DFT results

r2SCAN+D3(BJ) gives Te5S (space group P1) an average electron effective mass of 0.13 m₀.
PBEsol predicts that Ti4CoIr3As4 (space group P-43m) has an average electron effective mass of 0.60 m₀.